Computed values

Q: What does HISS give for a Si dangling bond (backed by two O and one Si) with added O near the interface of SiO2 on Si0.75Ge0.25(110) strained to Si (1.4 Å into the amorphous SiO2 from interface 1) (remark: one site in one model; the site was built around H, so may be tight; a lower structure may be missing; the passivant also bonds to other atoms; not checked against measurements)?
A: The dissociation energy for release of a free O atom, defect charge q = -1 in both initial and final states is 8.73 eV, the binding energy (BE) relative to gas-phase atomic O (E$_F$ − E$_{VBM}$ = 0 in Si$_{0.75}$Ge$_{0.25}$, positive means bound) is 6.65 eV, the oxygen binding energy referenced to the isolated atom (Fermi energy at the center of the Si$_{0.75}$Ge$_{0.25}$ bandgap, positive if favorable) is 7.71 eV and the energy cost of removing the bound O as a free atom with E$_F$ at the conduction band edge of Si$_{0.75}$Ge$_{0.25}$ is 8.29 eV.

Task: estimate the r²SCAN ΔSCF result for P on In's site next to interstitial H in zinc-blende InP [F-43m] (charge +1, atom: P with 1 H at 1.43 Å, 3 In at 2.56 Å and 1 P at 3.25 Å, 1.4 Å from the defect) (remark: such values missed their lab check, which had only other elements; one k-point can split like atoms by about 0.3 eV).
Answer: P 2p binding energy shift with respect to the pristine bulk 0.48 eV, initial-state P 2p binding-energy shift with respect to the pristine crystal 0.17 eV and final-state term of the P 2p CLS (referenced to the defect-free bulk) 0.31 eV

Q: What does HSE06 on r²SCAN geometries give for a Zn atom (neighbours O at 1.96, 1.99, 2.04 and 2.43 Å; H at 1.60 Å; nearest metal Ga at 2.91 Å; 1.6 Å from the defect) at an O vacancy holding one H (charge -1; as H on metal; the missing O was bonded to 2 In and 2 Zn; nearest metals Zn at 1.7 Å, Zn at 1.9 Å, In at 2.4 Å, Zn at 2.5 Å and Ga at 3.2 Å) in a-In–Ga–Zn–O with cation ratio In:Ga:Zn = 3:1:1 (remark: such values missed their lab check; a learned potential made the glass; it may ionize in a larger cell; metals trap two of the electrons, and in HSE06 such forms are almost never as stable as charge +1; includes a lasting rearrangement of the glass)?
A: The ⁶⁷Zn quadrupole coupling C_Q (eQV_zz/h) is 18.9 MHz and the asymmetry parameter of the nuclear quadrupole interaction is 0.34.

Task: estimate the LC-ωPBE-D3(BJ)/SMD//B3LYP-D4 with no outer waters result for the aqueous conversion of [Ce(H2PO2)(H2O)7]²⁺ (dodecahedral, doublet, ligand bound by 1 O) to [Ce(H2PO2)(H2O)6]²⁺ (pentagonal bipyramidal, doublet, ligand bound by 1 O) (balanced by liquid water; ligand, in any protonation state: hypophosphite) (remark: not checked against measurements).
Answer: standard Gibbs energy change at 25 °C 6.2 kJ mol⁻¹

Q: What does r²SCAN+rVV10 give for the reaction NH3(g) + Cl* → NH2* + HCl(g) (exchange with a surface group; the molecule's H atom bonds to the surface group's Cl atom, and the rest of the molecule stays on the surface) at a surface In atom on H-passivated InN(0001), except at the reaction site (three out of four top-layer atoms carry H, as does an In next to the site, 1.30 nm² simulation cell)?
A: The ZPE contribution to the adsorption energy of the precursor state before reaction is 0.12 eV and the zero-point vibrational energy (ZPVE) correction to the reaction energy between separated reactants and separated products is -0.06 eV.

Task: estimate the r2SCAN meta-GGA result for boron interfacial diffusion at the coincidence-lattice interface of Ru(0001) against N-terminated TiN(111) (16:13 supercell match, relative rotation 13.9°, with the strain (0.3% and 0.3%) applied to TiN) (remark: this method missed its lab check; an idealized interface).
Answer: diffusion activation energy along [2-1-10], including any defect formation 1.41 eV, diffusion activation energy along [01-10], including any defect formation 1.41 eV, change in diffusion activation energy from bulk to boundary (direction of lowest activation energy) -0.34 eV and ΔQ + E$_{seg}$ for the direction of lowest activation energy, with ΔQ = Q$_{gb}$ − Q$_{bulk}$ -1.05 eV

Task: estimate the CCSD(T)//ωB97X-D3(BJ) result for the gas-phase dissociative ionization e⁻ + SiF2(NMe2) → SiF2 + NMe2⁺ (rearranged) + 2 e⁻ (remark: not checked against measurements).
Answer: thermochemical threshold E$_{th}$(0 K) 7.79 eV

Task: estimate the HSE06 on r²SCAN+rVV10 geometries result for rock salt-type GaN:Ca,Sn (4.17% Ca, 4.17% Sn, relative to all cations) (zero external stress, random alloy modelled by one Ga$_{44}$Ca$_2$Sn$_2$N$_{48}$ SQS) (remark: not checked against measurements).
Answer: valence band offset relative to the wurtzite phase (anion-aligned) 0.14 eV and conduction band minimum relative to that of the wurtzite phase, anion-aligned -1.11 eV

Task: estimate the PBEsol ΔSCF on HSE06 geometries result for a Si atom (bonded to 3 O at 1.62 to 1.66 Å and 1 Si at 2.49 Å; 1.5 Å from the defect's centre; 0.5 Å into the amorphous SiO2 from the SiO2/Hf0.5Zr0.5O2 interface nearest the channel's lower face) at an O vacancy (charge 0; 1.7 Å into the amorphous SiO2 from the SiO2/Hf0.5Zr0.5O2 interface nearest the channel's lower face) in a stack of Hf$_{0.5}$Zr$_{0.5}$O$_2$-on-SiO$_2$ dielectric stack on the (001) surface of silicon (remark: atoms' shifts narrowly missed their lab check; one small model of the interface; a final state kept from drawing electrons into an empty level; the frozen core made Si's shifts 12% too large in test molecules).
Answer: XPS binding-energy shift of Si 2p from the same atom's defect-free value -0.73 eV, initial-state part of the defect-induced Si 2p BE shift (same atom, with vs. without the defect) -0.14 eV and contribution of final-state screening to the silicon 2p XPS shift compared with the same atom without the defect -0.59 eV

Q: What does DD-r²SCAN give for the vacancy-Al pair (V$_\text{S}$–Al$_\text{Zn}$) in zinc-blende ZnS [F-43m] (most stable geometry for each charge state) (remark: the pair may not be bound; not checked against measurements)?
A: The (+1/+3) charge transition level above the VBM is 1.27 eV, the pressure coefficient of the energy separation from the VBM up to the (+3/+1) level is -111 meV/GPa and the pressure derivative of the (+3/+1) level depth below the conduction-band minimum is 172 meV/GPa.

Task: estimate the GGA-PBEsol result for randomly placed Ti atoms on Al sites in NiAl [Pm-3m] (2.8 per 100 lattice sites, or 6% of the Al sites).
Answer: mass density 6.11 g/cc and volumetric strain with respect to the ideal crystal with an equal number of sites (error bar of at least 0.5 percentage points) 1.1 %

Q: What does HSE06 on r²SCAN+rVV10 geometries give for ZrO$_2$ in the antipolar Pbca structure, dual-substituted on the cation sublattice with 6.25% Al and 6.25% Ta (on a (001) polar-phase template at -2% epitaxial strain, in its own energetically favored orientation, one Zr$_{28}$Al$_2$Ta$_2$O$_{64}$ quasirandom configuration) (remark: not checked against measurements)?
A: The total energy relative to the ferroelectric orthorhombic (Pca2_1) film is 2.0 meV per formula unit.